Relaxed structures from a DFT study of an adlayer of N(CH3)2 on Al/Ru-terminated RuAl(110)

They can include metastable forms and reference structures, such as a clean host or a free molecule. Learned potentials proposed many of the starting structures, and made any amorphous part.

A slab (Al32C2H6NRu32), relaxed in rev-vdW-DF2 with the first 32 atoms held:
73
Lattice="10.3674 0 0 -3.4558 9.7744 0 0 0 25" pbc="T T F"
Ru 0.864 1.222 6
Al 3.456 1.222 6
Ru 6.048 1.222 6
Al 8.639 1.222 6
Al 0 3.665 6
Ru 2.592 3.665 6
Al 5.184 3.665 6
Ru 7.776 3.665 6
Ru -0.864 6.109 6
Al 1.728 6.109 6
Ru 4.32 6.109 6
Al 6.912 6.109 6
Al -1.728 8.553 6
Ru 0.864 8.553 6
Al 3.456 8.553 6
Ru 6.048 8.553 6
Al 0 0 8.116
Ru 2.592 0 8.116
Al 5.184 0 8.116
Ru 7.776 0 8.116
Ru -0.864 2.444 8.116
Al 1.728 2.444 8.116
Ru 4.32 2.444 8.116
Al 6.912 2.444 8.116
Al -1.728 4.887 8.116
Ru 0.864 4.887 8.116
Al 3.456 4.887 8.116
Ru 6.048 4.887 8.116
Ru -2.592 7.331 8.116
Al 0 7.331 8.116
Ru 2.592 7.331 8.116
Al 5.184 7.331 8.116
Ru 0.852 1.25 10.246
Al 3.438 1.2 10.211
Ru 6.032 1.224 10.205
Al 8.622 1.2 10.211
Al 0.018 3.705 10.232
Al 5.197 3.685 10.192
Ru 7.798 3.658 10.205
Ru -0.871 6.126 10.208
Al 1.71 6.084 10.213
Ru 4.313 6.123 10.195
Al 6.906 6.102 10.213
Ru 0.878 8.543 10.209
Ru 6.053 8.545 10.215
Al -1.726 8.57 10.2
Al 3.462 8.563 10.208
Ru 2.593 3.641 10.252
Al 10.347 0.029 12.334
Ru 4.391 2.417 12.259
Al 6.933 2.43 12.335
Ru 9.447 2.484 12.263
Al 3.483 4.896 12.274
Ru 6.045 4.877 12.301
Al 8.618 4.939 12.31
Al 0.01 7.283 12.336
Ru 2.591 7.312 12.278
Al 5.186 7.315 12.35
Ru -2.592 7.364 12.295
Ru -0.866 9.729 12.308
Al 1.719 9.742 12.342
Ru 4.298 9.741 12.318
Ru 0.848 4.846 12.422
Al 1.812 2.391 12.482
N 1.312 3.44 14.074
H -0.622 2.398 14.189
H 3.274 4.081 14.61
C 0.129 2.978 14.81
C 2.292 3.899 15.077
H -0.418 3.809 15.287
H 0.419 2.242 15.586
H 1.962 4.833 15.564
H 2.435 3.123 15.851

A slab (Al32C2H6NRu32), relaxed in rev-vdW-DF2 with the first 32 atoms held:
73
Lattice="10.3674 0 0 -3.4558 9.7744 0 0 0 25" pbc="T T F"
Ru 0.864 1.222 6
Al 3.456 1.222 6
Ru 6.048 1.222 6
Al 8.639 1.222 6
Al 0 3.665 6
Ru 2.592 3.665 6
Al 5.184 3.665 6
Ru 7.776 3.665 6
Ru -0.864 6.109 6
Al 1.728 6.109 6
Ru 4.32 6.109 6
Al 6.912 6.109 6
Al -1.728 8.553 6
Ru 0.864 8.553 6
Al 3.456 8.553 6
Ru 6.048 8.553 6
Al 0 0 8.116
Ru 2.592 0 8.116
Al 5.184 0 8.116
Ru 7.776 0 8.116
Ru -0.864 2.444 8.116
Al 1.728 2.444 8.116
Ru 4.32 2.444 8.116
Al 6.912 2.444 8.116
Al -1.728 4.887 8.116
Ru 0.864 4.887 8.116
Al 3.456 4.887 8.116
Ru 6.048 4.887 8.116
Ru -2.592 7.331 8.116
Al 0 7.331 8.116
Ru 2.592 7.331 8.116
Al 5.184 7.331 8.116
Ru 0.853 1.222 10.199
Al 3.465 1.215 10.204
Ru 6.054 1.222 10.215
Al 8.641 1.224 10.209
Ru 2.588 3.676 10.199
Al 5.184 3.665 10.208
Ru 7.779 3.655 10.2
Ru -0.853 6.109 10.199
Al 1.726 6.107 10.209
Ru 4.314 6.109 10.215
Al 6.902 6.116 10.204
Ru 0.866 8.547 10.215
Al -1.728 8.553 10.208
Al 3.456 8.553 10.226
Ru 6.045 8.558 10.215
Al 0 3.665 10.291
Al 1.804 2.389 12.211
Al 8.564 4.941 12.212
Al 0.016 0.038 12.344
Ru 7.813 0.053 12.312
Ru 4.354 2.43 12.292
Al 6.943 2.471 12.345
Al 3.424 4.859 12.345
Ru 6.013 4.9 12.292
Al -0.016 7.292 12.345
Ru 2.554 7.278 12.312
Al 5.144 7.359 12.349
Ru 7.752 7.359 12.293
Ru -0.84 9.746 12.293
Al 1.769 9.746 12.349
Ru -0.821 2.504 12.512
Ru 0.821 4.825 12.512
N 0 3.664 14.114
H 1.739 2.437 14.519
H 8.626 4.889 14.518
C 0.949 2.992 15.042
C -0.95 4.335 15.042
H 0.403 2.276 15.682
H 8.928 3.582 15.686
H 1.438 3.744 15.686
H -0.405 5.052 15.681

A slab (Al32C2H6NRu32), relaxed in rev-vdW-DF2 with the first 32 atoms held:
73
Lattice="10.3674 0 0 -3.4558 9.7744 0 0 0 25" pbc="T T F"
Ru 0.864 1.222 6
Al 3.456 1.222 6
Ru 6.048 1.222 6
Al 8.639 1.222 6
Al 0 3.665 6
Ru 2.592 3.665 6
Al 5.184 3.665 6
Ru 7.776 3.665 6
Ru -0.864 6.109 6
Al 1.728 6.109 6
Ru 4.32 6.109 6
Al 6.912 6.109 6
Al -1.728 8.553 6
Ru 0.864 8.553 6
Al 3.456 8.553 6
Ru 6.048 8.553 6
Al 0 0 8.116
Ru 2.592 0 8.116
Al 5.184 0 8.116
Ru 7.776 0 8.116
Ru -0.864 2.444 8.116
Al 1.728 2.444 8.116
Ru 4.32 2.444 8.116
Al 6.912 2.444 8.116
Al -1.728 4.887 8.116
Ru 0.864 4.887 8.116
Al 3.456 4.887 8.116
Ru 6.048 4.887 8.116
Ru -2.592 7.331 8.116
Al 0 7.331 8.116
Ru 2.592 7.331 8.116
Al 5.184 7.331 8.116
Ru 0.873 1.215 10.21
Al 3.466 1.23 10.21
Ru 6.064 1.216 10.208
Al 8.65 1.236 10.217
Al -0.01 3.651 10.215
Ru 2.575 3.671 10.209
Al 5.174 3.657 10.209
Ru 7.766 3.672 10.21
Ru -0.853 6.095 10.209
Al 1.743 6.13 10.235
Ru 4.317 6.11 10.218
Al 6.916 6.121 10.21
Al -1.733 8.541 10.209
Al 3.441 8.532 10.237
Ru 0.866 8.551 10.218
Ru 6.036 8.566 10.208
Ru 2.579 0.007 12.291
Al 5.173 0.014 12.303
Ru 7.786 0.014 12.294
Al 10.363 0 12.343
Ru -0.862 2.446 12.322
Al 1.73 2.446 12.344
Ru 4.321 2.446 12.31
Al 6.913 2.439 12.343
Al -1.726 4.89 12.343
Ru 0.853 4.872 12.292
Al 3.463 4.878 12.306
Ru 6.059 4.878 12.291
Ru -2.591 7.332 12.31
Al -0.011 7.334 12.306
Al 5.2 7.325 12.303
Ru 2.595 7.335 12.482
N 2.612 7.357 14.438
H 3.83 9.077 14.632
H 1.402 5.641 14.683
C 1.932 6.393 15.29
C 3.306 8.336 15.26
H 2.658 5.87 15.944
H 1.195 6.902 15.942
H 4.052 7.839 15.912
H 2.59 8.875 15.912

A slab (Al32C2H6NRu32), relaxed in rev-vdW-DF2 with the first 32 atoms held:
73
Lattice="10.3674 0 0 -3.4558 9.7744 0 0 0 25" pbc="T T F"
Ru 0.864 1.222 6
Al 3.456 1.222 6
Ru 6.048 1.222 6
Al 8.639 1.222 6
Al 0 3.665 6
Ru 2.592 3.665 6
Al 5.184 3.665 6
Ru 7.776 3.665 6
Ru -0.864 6.109 6
Al 1.728 6.109 6
Ru 4.32 6.109 6
Al 6.912 6.109 6
Al -1.728 8.553 6
Ru 0.864 8.553 6
Al 3.456 8.553 6
Ru 6.048 8.553 6
Al 0 0 8.116
Ru 2.592 0 8.116
Al 5.184 0 8.116
Ru 7.776 0 8.116
Ru -0.864 2.444 8.116
Al 1.728 2.444 8.116
Ru 4.32 2.444 8.116
Al 6.912 2.444 8.116
Al -1.728 4.887 8.116
Ru 0.864 4.887 8.116
Al 3.456 4.887 8.116
Ru 6.048 4.887 8.116
Ru -2.592 7.331 8.116
Al 0 7.331 8.116
Ru 2.592 7.331 8.116
Al 5.184 7.331 8.116
Ru 0.87 1.222 10.215
Al 3.457 1.224 10.209
Ru 6.037 1.222 10.2
Al 8.649 1.215 10.204
Al 0 3.666 10.208
Ru 2.596 3.655 10.2
Ru 7.772 3.676 10.2
Ru -0.87 6.109 10.215
Al 1.718 6.116 10.204
Ru 4.33 6.109 10.2
Al 6.91 6.107 10.209
Ru 6.049 8.547 10.215
Al -1.728 8.553 10.226
Ru 0.862 8.558 10.215
Al 3.456 8.553 10.208
Al 5.184 3.666 10.291
Al 6.989 2.389 12.212
Al 3.378 4.942 12.212
Al 5.198 0.04 12.345
Ru 2.629 0.052 12.312
Ru -0.829 2.433 12.293
Al 1.761 2.471 12.345
Ru 0.828 4.899 12.293
Al 8.607 4.861 12.345
Al 5.169 7.292 12.345
Ru 7.738 7.279 12.312
Al -0.04 7.359 12.348
Ru 2.569 7.361 12.293
Al -3.417 9.747 12.348
Ru 4.342 9.745 12.293
Ru 4.365 2.506 12.512
Ru 6.003 4.826 12.512
N 5.184 3.666 14.117
H 6.931 2.45 14.519
H 3.436 4.882 14.519
C 6.136 2.998 15.045
C 4.231 4.333 15.044
H 5.595 2.276 15.682
H 3.746 3.579 15.69
H 6.62 3.752 15.691
H 4.771 5.055 15.682

A slab (Al32C4H12N2Ru32), relaxed in rev-vdW-DF2 with the first 32 atoms held:
82
Lattice="10.3674 0 0 -3.4558 9.7744 0 0 0 25" pbc="T T F"
Ru 0.864 1.222 6
Al 3.456 1.222 6
Ru 6.048 1.222 6
Al 8.639 1.222 6
Al 0 3.665 6
Ru 2.592 3.665 6
Al 5.184 3.665 6
Ru 7.776 3.665 6
Ru -0.864 6.109 6
Al 1.728 6.109 6
Ru 4.32 6.109 6
Al 6.912 6.109 6
Al -1.728 8.553 6
Ru 0.864 8.553 6
Al 3.456 8.553 6
Ru 6.048 8.553 6
Al 0 0 8.116
Ru 2.592 0 8.116
Al 5.184 0 8.116
Ru 7.776 0 8.116
Ru -0.864 2.444 8.116
Al 1.728 2.444 8.116
Ru 4.32 2.444 8.116
Al 6.912 2.444 8.116
Al -1.728 4.887 8.116
Ru 0.864 4.887 8.116
Al 3.456 4.887 8.116
Ru 6.048 4.887 8.116
Ru -2.592 7.331 8.116
Al 0 7.331 8.116
Ru 2.592 7.331 8.116
Al 5.184 7.331 8.116
Ru 0.894 1.204 10.21
Al 3.472 1.265 10.218
Al 8.648 1.254 10.174
Al -0.018 3.641 10.214
Al 5.154 3.624 10.216
Ru 2.573 3.681 10.208
Ru 7.763 3.705 10.228
Al 1.736 6.14 10.174
Ru 4.35 6.091 10.21
Al 6.928 6.153 10.218
Al -1.758 8.512 10.216
Al 3.438 8.528 10.214
Ru 0.852 8.592 10.228
Ru 6.029 8.568 10.208
Ru 6.048 1.192 10.258
Ru -0.864 6.08 10.258
Ru 2.544 0.035 12.244
Ru 5.999 4.922 12.244
Ru 7.845 0.029 12.256
Ru 9.486 2.378 12.3
Al 1.685 2.48 12.319
Al 6.904 2.496 12.272
Al 3.49 4.809 12.336
Ru 0.932 4.916 12.256
Ru 2.575 7.265 12.3
Al -0.007 7.384 12.271
Al 5.141 7.367 12.319
Al -3.42 9.697 12.335
Ru 4.269 2.347 12.419
Ru 7.725 7.236 12.418
Al -1.635 4.815 12.51
Al 1.822 9.702 12.512
N 4.762 0.987 14.1
N 8.216 5.875 14.099
H 6.301 4.821 14.192
H -0.611 9.712 14.194
H 6.708 1.667 14.63
H -0.208 6.562 14.631
C 3.583 0.513 14.832
C 7.038 5.398 14.829
C 5.729 1.472 15.098
C -1.187 6.362 15.097
H 3.025 1.337 15.309
H 6.478 6.221 15.307
H 5.379 2.405 15.577
H 7.333 4.663 15.605
H -1.541 7.293 15.578
H 0.421 9.551 15.607
H 5.887 0.708 15.883
H -1.026 5.598 15.882

A slab (Al32C4H12N2Ru32), relaxed in rev-vdW-DF2 with the first 32 atoms held:
82
Lattice="10.3674 0 0 -3.4558 9.7744 0 0 0 25" pbc="T T F"
Ru 0.864 1.222 6
Al 3.456 1.222 6
Ru 6.048 1.222 6
Al 8.639 1.222 6
Al 0 3.665 6
Ru 2.592 3.665 6
Al 5.184 3.665 6
Ru 7.776 3.665 6
Ru -0.864 6.109 6
Al 1.728 6.109 6
Ru 4.32 6.109 6
Al 6.912 6.109 6
Al -1.728 8.553 6
Ru 0.864 8.553 6
Al 3.456 8.553 6
Ru 6.048 8.553 6
Al 0 0 8.116
Ru 2.592 0 8.116
Al 5.184 0 8.116
Ru 7.776 0 8.116
Ru -0.864 2.444 8.116
Al 1.728 2.444 8.116
Ru 4.32 2.444 8.116
Al 6.912 2.444 8.116
Al -1.728 4.887 8.116
Ru 0.864 4.887 8.116
Al 3.456 4.887 8.116
Ru 6.048 4.887 8.116
Ru -2.592 7.331 8.116
Al 0 7.331 8.116
Ru 2.592 7.331 8.116
Al 5.184 7.331 8.116
Al 3.457 1.218 10.188
Ru 6.058 1.236 10.202
Al 8.658 1.255 10.235
Al 0.002 3.647 10.2
Ru 2.615 3.677 10.223
Al 5.209 3.694 10.236
Ru 7.789 3.685 10.21
Ru -0.863 6.11 10.207
Al 1.718 6.096 10.207
Al 6.893 6.105 10.2
Al -1.737 8.539 10.207
Ru 0.856 8.541 10.202
Al 3.452 8.552 10.188
Ru 6.051 8.579 10.223
Ru 0.861 1.2 10.254
Ru 4.3 6.098 10.254
Al 5.19 0.008 12.34
Ru 7.713 0.033 12.26
Al 1.788 2.442 12.264
Ru 4.372 2.394 12.261
Al 6.946 2.492 12.288
Ru 0.824 4.85 12.286
Ru 7.753 7.28 12.287
Ru 2.515 7.361 12.271
Al 5.162 7.388 12.263
Ru -0.809 9.713 12.271
Ru -0.842 2.426 12.421
Al 8.607 4.841 12.352
Ru 6.024 4.903 12.421
Al -0.043 7.271 12.356
Al 3.383 4.926 12.465
Al -3.392 9.719 12.465
N 9.964 1.008 14.068
N 4.54 4.841 14.067
H 7.987 0.063 14.201
H 4.323 2.661 14.203
H 1.585 1.579 14.573
H 4.394 6.905 14.568
C 8.786 0.568 14.822
C 4.522 3.585 14.824
C 0.606 1.425 15.058
C 4.59 5.935 15.055
H 8.291 1.408 15.342
H 5.479 3.405 15.347
H 0.315 2.365 15.56
H 3.698 3.588 15.565
H 5.574 5.986 15.553
H 5.611 9.569 15.566
H 0.739 0.635 15.822
H 3.805 5.789 15.822

A slab (Al32C4H12N2Ru32), relaxed in rev-vdW-DF2 with the first 32 atoms held:
82
Lattice="10.3674 0 0 -3.4558 9.7744 0 0 0 25" pbc="T T F"
Ru 0.864 1.222 6
Al 3.456 1.222 6
Ru 6.048 1.222 6
Al 8.639 1.222 6
Al 0 3.665 6
Ru 2.592 3.665 6
Al 5.184 3.665 6
Ru 7.776 3.665 6
Ru -0.864 6.109 6
Al 1.728 6.109 6
Ru 4.32 6.109 6
Al 6.912 6.109 6
Al -1.728 8.553 6
Ru 0.864 8.553 6
Al 3.456 8.553 6
Ru 6.048 8.553 6
Al 0 0 8.116
Ru 2.592 0 8.116
Al 5.184 0 8.116
Ru 7.776 0 8.116
Ru -0.864 2.444 8.116
Al 1.728 2.444 8.116
Ru 4.32 2.444 8.116
Al 6.912 2.444 8.116
Al -1.728 4.887 8.116
Ru 0.864 4.887 8.116
Al 3.456 4.887 8.116
Ru 6.048 4.887 8.116
Ru -2.592 7.331 8.116
Al 0 7.331 8.116
Ru 2.592 7.331 8.116
Al 5.184 7.331 8.116
Ru 6.069 1.215 10.215
Al 8.653 1.24 10.18
Al 3.492 1.255 10.22
Al -0.027 3.627 10.213
Al 5.156 3.62 10.219
Ru 2.559 3.655 10.242
Ru -0.862 6.074 10.242
Al 1.751 6.141 10.163
Ru 4.352 6.099 10.194
Al 6.931 6.153 10.22
Al -1.76 8.511 10.219
Al 3.448 8.541 10.214
Ru 0.845 8.58 10.194
Ru 6.035 8.569 10.215
Ru 0.906 1.215 10.253
Ru 7.756 3.702 10.253
Ru 0.9 4.938 12.218
Ru 5.992 4.932 12.243
Ru -0.802 9.737 12.244
Ru 7.816 0.056 12.289
Ru 9.452 2.37 12.302
Al 6.83 2.473 12.333
Al 3.486 4.881 12.272
Ru 2.566 7.294 12.291
Al -0.016 7.357 12.272
Al 5.13 7.387 12.324
Al -3.4 9.707 12.332
Al 1.8 9.742 12.324
Ru 4.26 2.354 12.424
Ru 7.712 7.245 12.425
Al 1.639 2.493 12.513
Al -1.653 4.818 12.513
N 2.803 2.356 14.102
N 8.199 5.87 14.102
H 2.473 0.194 14.197
H 6.263 4.853 14.201
H 2.792 4.418 14.629
H -0.216 6.538 14.626
C 2.758 1.086 14.833
C 7.016 5.409 14.836
C 2.929 3.43 15.099
C -1.193 6.343 15.098
H 3.723 0.846 15.313
H 6.475 6.242 15.32
H 1.963 1.109 15.605
H 3.921 3.412 15.588
H 7.299 4.663 15.605
H -1.536 7.273 15.587
H 2.15 3.326 15.877
H -1.034 5.572 15.876

A slab (Al32C4H12N2Ru32), relaxed in rev-vdW-DF2 with the first 32 atoms held:
82
Lattice="10.3674 0 0 -3.4558 9.7744 0 0 0 25" pbc="T T F"
Ru 0.864 1.222 6
Al 3.456 1.222 6
Ru 6.048 1.222 6
Al 8.639 1.222 6
Al 0 3.665 6
Ru 2.592 3.665 6
Al 5.184 3.665 6
Ru 7.776 3.665 6
Ru -0.864 6.109 6
Al 1.728 6.109 6
Ru 4.32 6.109 6
Al 6.912 6.109 6
Al -1.728 8.553 6
Ru 0.864 8.553 6
Al 3.456 8.553 6
Ru 6.048 8.553 6
Al 0 0 8.116
Ru 2.592 0 8.116
Al 5.184 0 8.116
Ru 7.776 0 8.116
Ru -0.864 2.444 8.116
Al 1.728 2.444 8.116
Ru 4.32 2.444 8.116
Al 6.912 2.444 8.116
Al -1.728 4.887 8.116
Ru 0.864 4.887 8.116
Al 3.456 4.887 8.116
Ru 6.048 4.887 8.116
Ru -2.592 7.331 8.116
Al 0 7.331 8.116
Ru 2.592 7.331 8.116
Al 5.184 7.331 8.116
Ru 0.857 1.216 10.195
Al 3.444 1.217 10.185
Ru 6.044 1.225 10.208
Al 8.63 1.23 10.194
Al 0.007 3.679 10.227
Ru 2.599 3.678 10.242
Al 5.181 3.662 10.201
Ru 7.781 3.681 10.242
Al 1.709 6.103 10.214
Ru 4.313 6.101 10.236
Al 6.91 6.143 10.208
Al -1.745 8.54 10.217
Ru 0.869 8.555 10.19
Al 3.458 8.562 10.21
Ru 6.044 8.569 10.211
Ru -0.883 6.086 10.26
Ru 2.602 0.01 12.279
Ru 7.803 0.049 12.304
Ru 4.353 2.342 12.271
Al 1.711 2.41 12.265
Ru 9.511 2.396 12.283
Al 6.924 2.473 12.335
Ru 6.047 4.92 12.252
Al -0.026 7.37 12.251
Ru 2.539 7.358 12.276
Al 5.138 7.373 12.298
Al -3.425 9.717 12.348
Al 1.754 9.734 12.348
Al 3.57 4.801 12.449
Ru 0.989 4.934 12.4
Ru 7.727 7.265 12.398
Al -1.586 4.844 12.492
N 2.456 4.913 14.068
N 8.223 5.907 14.075
H 6.331 4.779 14.161
H 2.856 7.073 14.174
H 2.483 2.844 14.585
H -0.276 6.75 14.636
C 7.057 5.382 14.793
C 2.591 6.17 14.808
C 2.356 3.83 15.062
C -1.221 6.428 15.096
H 6.478 6.186 15.283
H 1.683 6.427 15.378
H 3.444 6.115 15.514
H 1.378 3.84 15.576
H 7.372 4.645 15.559
H -1.656 7.301 15.617
H 3.155 3.933 15.821
H -0.989 5.645 15.845

A slab (Al32C6H18N3Ru32), relaxed in rev-vdW-DF2 with the first 32 atoms held:
91
Lattice="10.3674 0 0 -3.4558 9.7744 0 0 0 25" pbc="T T F"
Ru 0.864 1.222 6
Al 3.456 1.222 6
Ru 6.048 1.222 6
Al 8.639 1.222 6
Al 0 3.665 6
Ru 2.592 3.665 6
Al 5.184 3.665 6
Ru 7.776 3.665 6
Ru -0.864 6.109 6
Al 1.728 6.109 6
Ru 4.32 6.109 6
Al 6.912 6.109 6
Al -1.728 8.553 6
Ru 0.864 8.553 6
Al 3.456 8.553 6
Ru 6.048 8.553 6
Al 0 0 8.116
Ru 2.592 0 8.116
Al 5.184 0 8.116
Ru 7.776 0 8.116
Ru -0.864 2.444 8.116
Al 1.728 2.444 8.116
Ru 4.32 2.444 8.116
Al 6.912 2.444 8.116
Al -1.728 4.887 8.116
Ru 0.864 4.887 8.116
Al 3.456 4.887 8.116
Ru 6.048 4.887 8.116
Ru -2.592 7.331 8.116
Al 0 7.331 8.116
Ru 2.592 7.331 8.116
Al 5.184 7.331 8.116
Ru 0.868 1.205 10.192
Ru 6.037 1.205 10.246
Al 8.635 1.249 10.168
Al 3.453 1.252 10.206
Al 5.16 3.638 10.219
Al -0.003 3.672 10.226
Ru 7.774 3.698 10.223
Al 1.704 6.123 10.192
Ru 4.323 6.09 10.236
Al 6.908 6.148 10.2
Al -1.753 8.529 10.214
Al 3.448 8.547 10.202
Ru 0.863 8.582 10.217
Ru 6.035 8.57 10.209
Ru 2.592 3.696 10.258
Ru -0.885 6.083 10.262
Al 1.666 2.438 12.246
Ru 6.043 4.919 12.243
Al -0.026 7.388 12.24
Ru 2.557 0.035 12.256
Ru 7.881 0.037 12.261
Ru 9.486 2.375 12.279
Al 6.92 2.495 12.257
Ru 2.554 7.322 12.264
Al 5.14 7.355 12.302
Al -3.395 9.697 12.344
Ru 4.297 2.279 12.406
Ru 0.987 4.963 12.374
Ru 7.715 7.226 12.395
Al -1.58 4.826 12.504
Al 3.568 4.753 12.459
Al 1.852 9.689 12.471
N 4.816 0.94 14.088
N 2.41 4.911 14.067
N 8.223 5.897 14.087
H 6.347 4.757 14.164
H 2.881 7.066 14.158
H -0.545 9.632 14.186
H 6.754 1.659 14.602
H 2.208 2.868 14.612
H -0.274 6.734 14.633
C 3.687 0.371 14.83
C 7.063 5.361 14.804
C 2.61 6.167 14.795
C 5.79 1.418 15.08
C 2.229 3.863 15.081
C -1.225 6.433 15.099
H 6.474 6.157 15.294
H 3.152 1.126 15.432
H 1.722 6.45 15.388
H 3.477 6.085 15.483
H 0.58 9.341 15.509
H 5.425 2.324 15.602
H 1.278 3.997 15.63
H 7.384 4.626 15.571
H -1.657 7.317 15.605
H 5.985 0.634 15.837
H 3.064 3.879 15.81
H -0.998 5.663 15.865

A slab (Al32C6H18N3Ru32), relaxed in rev-vdW-DF2 with the first 32 atoms held:
91
Lattice="10.3674 0 0 -3.4558 9.7744 0 0 0 25" pbc="T T F"
Ru 0.864 1.222 6
Al 3.456 1.222 6
Ru 6.048 1.222 6
Al 8.639 1.222 6
Al 0 3.665 6
Ru 2.592 3.665 6
Al 5.184 3.665 6
Ru 7.776 3.665 6
Ru -0.864 6.109 6
Al 1.728 6.109 6
Ru 4.32 6.109 6
Al 6.912 6.109 6
Al -1.728 8.553 6
Ru 0.864 8.553 6
Al 3.456 8.553 6
Ru 6.048 8.553 6
Al 0 0 8.116
Ru 2.592 0 8.116
Al 5.184 0 8.116
Ru 7.776 0 8.116
Ru -0.864 2.444 8.116
Al 1.728 2.444 8.116
Ru 4.32 2.444 8.116
Al 6.912 2.444 8.116
Al -1.728 4.887 8.116
Ru 0.864 4.887 8.116
Al 3.456 4.887 8.116
Ru 6.048 4.887 8.116
Ru -2.592 7.331 8.116
Al 0 7.331 8.116
Ru 2.592 7.331 8.116
Al 5.184 7.331 8.116
Ru 0.878 1.212 10.177
Al 3.463 1.25 10.207
Ru 6.042 1.2 10.232
Al 8.652 1.257 10.159
Al 5.155 3.636 10.226
Al -0.002 3.677 10.217
Ru 7.758 3.692 10.194
Ru -0.862 6.105 10.208
Al 1.714 6.106 10.209
Al 6.928 6.142 10.22
Al -1.749 8.518 10.214
Al 3.444 8.536 10.2
Ru 0.86 8.572 10.244
Ru 6.021 8.55 10.236
Ru 2.598 3.689 10.255
Ru 4.337 6.1 10.287
Ru 2.551 0.033 12.248
Ru 7.845 0.077 12.221
Al 0.055 0.001 12.272
Al 1.658 2.45 12.251
Ru 9.479 2.411 12.278
Al 6.902 2.48 12.261
Al -1.632 4.868 12.321
Ru 6.121 4.851 12.261
Al -0.085 7.346 12.3
Ru 2.538 7.332 12.276
Ru 4.28 2.287 12.414
Ru 0.919 4.951 12.382
Ru 7.72 7.253 12.409
Al 3.54 4.766 12.452
Al 5.117 7.387 12.469
Al 1.83 9.701 12.478
N 4.796 0.935 14.101
N 2.385 4.94 14.062
N 6.242 7.24 14.09
H 5.868 5.079 14.179
H 2.85 7.096 14.153
H -0.592 9.684 14.201
H 6.752 1.612 14.601
H 2.268 2.899 14.624
H 6.207 9.296 14.63
C 3.661 0.385 14.846
C 6.235 5.959 14.8
C 2.446 6.223 14.767
C 5.786 1.391 15.087
C 2.214 3.897 15.084
C 6.358 8.307 15.095
H 7.226 5.695 15.209
H 1.47 6.518 15.187
H 3.152 1.147 15.463
H 0.537 9.336 15.511
H 5.446 2.303 15.613
H 1.235 3.987 15.591
H 5.503 5.979 15.635
H 3.185 6.177 15.594
H 7.351 8.298 15.583
H 5.971 0.6 15.841
H 3.017 3.966 15.846
H 5.581 8.186 15.876

A slab (Al32C6H18N3Ru32), relaxed in rev-vdW-DF2 with the first 32 atoms held:
91
Lattice="10.3674 0 0 -3.4558 9.7744 0 0 0 25" pbc="T T F"
Ru 0.864 1.222 6
Al 3.456 1.222 6
Ru 6.048 1.222 6
Al 8.639 1.222 6
Al 0 3.665 6
Ru 2.592 3.665 6
Al 5.184 3.665 6
Ru 7.776 3.665 6
Ru -0.864 6.109 6
Al 1.728 6.109 6
Ru 4.32 6.109 6
Al 6.912 6.109 6
Al -1.728 8.553 6
Ru 0.864 8.553 6
Al 3.456 8.553 6
Ru 6.048 8.553 6
Al 0 0 8.116
Ru 2.592 0 8.116
Al 5.184 0 8.116
Ru 7.776 0 8.116
Ru -0.864 2.444 8.116
Al 1.728 2.444 8.116
Ru 4.32 2.444 8.116
Al 6.912 2.444 8.116
Al -1.728 4.887 8.116
Ru 0.864 4.887 8.116
Al 3.456 4.887 8.116
Ru 6.048 4.887 8.116
Ru -2.592 7.331 8.116
Al 0 7.331 8.116
Ru 2.592 7.331 8.116
Al 5.184 7.331 8.116
Ru 0.846 1.234 10.185
Al 3.463 1.208 10.203
Ru 6.052 1.215 10.201
Ru 2.585 3.663 10.204
Al 5.185 3.688 10.23
Ru 7.786 3.658 10.202
Ru -0.856 6.108 10.2
Al 1.728 6.099 10.218
Ru 4.322 6.107 10.225
Al 6.891 6.101 10.233
Al -1.713 8.55 10.205
Ru 0.877 8.543 10.219
Al 3.465 8.555 10.218
Ru 6.048 8.56 10.204
Al 8.638 1.221 10.274
Al 0.001 3.667 10.273
Al 1.758 2.363 12.227
Al 6.863 2.503 12.211
Al 8.573 4.913 12.21
Al -3.369 9.772 12.229
Ru 4.299 2.435 12.279
Al 3.389 4.906 12.305
Ru 2.566 7.349 12.304
Ru -2.59 7.353 12.284
Al 5.141 7.391 12.302
Ru -0.81 9.739 12.293
Al 5.246 0.019 12.359
Al 0.002 7.266 12.36
Ru 7.866 0.121 12.486
Ru 0.781 4.761 12.486
Ru 6.021 4.914 12.488
Ru -0.848 2.433 12.77
N 8.567 1.129 14.23
N 0.076 3.756 14.231
N 5.896 5.042 14.455
H 6.907 2.448 14.581
H 1.843 2.588 14.631
H 8.633 4.852 14.597
H 6.808 9.641 14.64
H 4.723 3.308 14.743
H 7.171 6.715 14.681
C 9.407 0.331 15.149
C 7.528 1.712 15.108
C 1.117 3.234 15.145
C -0.821 4.534 15.114
C 6.404 6.151 15.245
C 5.024 4.222 15.281
H 6.87 0.915 15.499
H 4.099 4.781 15.544
H -0.298 5.433 15.491
H 5.584 6.857 15.497
H 1.668 4.077 15.601
H 5.345 9.302 15.605
H 9.798 0.968 15.965
H 7.996 2.227 15.969
H 0.655 2.647 15.96
H -1.127 3.924 15.986
H 5.522 3.942 16.233
H 6.841 5.796 16.201
